DFT results

| Compound | Space group | System | Functional | Result | experiment |
|---|---|---|---|---|---|
| Na3PO2S2 | Cmc21 | gap: G0W0 | G₀W₀@r2SCAN | calculated E_g^dir (G0W0, no excitonic effects) 5.90 eV | - |
| rutile SnO₂ | - | - | HSE06 hybrid DFT | calculated band-gap energy 2.9 eV | band gap = 3.7 eV (n-type) |
| GaZn₂Ir₅B₂ | P4/mbm | - | r2SCAN meta-GGA | magnetic moment 0.0 μB per atom | - |
| TaHfCAs | P6̄m2 | - | r2SCAN meta-GGA | magnetic moment 0.0 μB per atom | - |
| BeK₂B₂O₅ | C2 | - | r2SCAN meta-GGA | magnetic moment 0.0 μB per atom | - |
| BiCaKF₆ | P6̄ | - | r2SCAN meta-GGA | formation energy from the elements -3.3 eV atom⁻¹ | - |
| Ta₃Pb₂CsO₁₀ | P4/mmm | - | HSE06, of the electrons alone, at long wavelengths | linear birefringence 0.142; refractive index (RI) 2.097 | - |
| KPb3 | Pm-3m | - | r2SCAN meta-GGA | magnetic moment 0.0 μB per atom | - |
| orthorhombic CoTe2 | Pnnm | - | r2SCAN+rVV10 | mass per unit volume 7.90 g cm⁻³; cohesive energy 3.53 eV atom⁻¹; density of states at the Fermi energy 0.26 per eV per atom | density = 8 g/cm³ (marcasite, from X-ray cell), cohesive energy = 3.1 eV per atom (marcasite, atomization enthalpy at 298 K, emf cell) |
| Ge2HBr·2H2O | Cm | - | r2SCAN+rVV10 | calculated band-gap energy 0.9 eV | - |
| SbSeI | C2/m | - | r2SCAN+rVV10 | magnetic moment 0.0 μB per atom | - |
| CaBrCl | P4/nmm | - | r2SCAN meta-GGA | high-frequency relative permittivity 3.44; wavenumber of the lowest optical phonon at the Γ point -22 cm-1; maximum phonon frequency ω_max at Γ (with NAC) 291 cm-1 | - |
| Be₂ThH₂ | P3̄m1 | - | r2SCAN meta-GGA | formation energy from the elements -0.3 eV atom⁻¹ | - |
| PdBa₂Li₇ | R3m | element: Ba | PET-MAD, harmonic (on a structure that the potential relaxed and DFT didn't) | MLIP-predicted lowest ω_opt(Γ) (< 0 if imaginary) 32 cm-1; highest Γ-point phonon frequency without LO-TO splitting (machine-learning potential) 361 cm-1; lowest phonon frequency at cell-doubling wavevectors from a machine-learning potential (negative if imaginary) 18 cm-1; MLIP minimum phonon frequency ω_min (negative if imaginary, otherwise 0) 0 cm-1; highest phonon frequency from a machine-learned interatomic potential 368 cm-1; mean phonon frequency ⟨ω⟩ (MLIP) 186 cm-1 | - |
| VScC₂ | P6̄m2 | - | DFT-LDA | mean atomic volume 10 A^3/atom | - |
| CuCaI₃ | C2/m | - | r2SCAN+rVV10 | pressure coefficient of the mean refractive index 28.05 10⁻³ per GPa; largest stress-optical coefficient 22.7 per TPa; maximum M_2 (longitudinal acoustic mode) 35.9 10⁻¹⁵ s³/kg; maximum Brillouin figure of merit n⁷p²/(ρv) 875.2 10⁻⁹ m² s/kg | - |
| In₇CaN₂ | P3̄m1 | - | r2SCAN+rVV10 | mean atomic volume 21 A^3/atom | - |
| NbHf₂GaO₈ | I4̄ | - | r2SCAN meta-GGA | formation energy from the elements -3.2 eV atom⁻¹ | - |
| NiNbP₂ | Pnma | - | r2SCAN meta-GGA | formation energy from the elements -0.8 eV atom⁻¹ | - |
| NIO₅ | Cm | - | r2SCAN+rVV10 | mean atomic volume 17 A^3/atom | - |
| SrB₂F₈ | Fm3̄m | - | r2SCAN+rVV10 | formation energy from the elements -3.5 eV atom⁻¹ | SrB2F8 (phase not stated): formation enthalpy = -921 kcal/mol, or -3.63 eV/atom (298 K) |
| AuK₃Te₂ | R3̄c | - | r2SCAN+rVV10 | mean atomic volume 40 A^3/atom | - |
| DyAs | Fm3̄m | - | DFT (PBEsol) | PBEsol temperature derivative of pressure at constant volume and 300 K 2.44 MPa/K | - |
| ZnLiPS₄ | I4̄ | - | r2SCAN meta-GGA | ε(0) 7 | - |
| Rb3Tl5 | C2/c | - | r2SCAN+rVV10, from the Fermi surface | mean intraband plasma frequency 1.80 eV | - |
| ZnY₃Cl₃ | Pm3̄m | - | DFT (PBEsol) | 300 K nanowire resistivity for a square cross section 8 nm on a side 126.8 μΩ cm | - |
| NaBF₄ | Pnma | - | r2SCAN meta-GGA | magnetic moment 0.0 μB per atom | - |
| Ba₂BN₂Cl | R3̄m | - | r2SCAN+rVV10 | magnetic moment 0.0 μB per atom | - |
| CsAlS2 | C2/c | - | r2SCAN meta-GGA | calculated band-gap energy 4.1 eV | - |
| NbTi₂Sb | P4₂/mmc | - | r2SCAN meta-GGA | integrated solar absorptance A_sol of an optically flat surface 41 %; localised surface plasmon Q factor (−ε_1/ε_2) for 633 nm light 0.04; 633 nm reflectivity 58 %; visible light transmission (VLT) at 10 nm film thickness 20 % | - |
| ThSe₂ | P6̄2m | - | r2SCAN meta-GGA | high-frequency relative permittivity 10.21; lowest optical phonon frequency 42 cm-1; maximum phonon frequency ω_max at Γ (with NAC) 216 cm-1; total width of the hyperbolic bands 111 cm-1; frequency of the softest polar mode 47 cm-1 | - |
| Li2NiO3 | C2/m | - | r2SCAN meta-GGA | magnetic moment 0.0 μB per atom | - |